DFT results

## CdHgBr2I2 (P-4m2)
HSE06@PBE results
calculated band-gap energy: 2.13 eV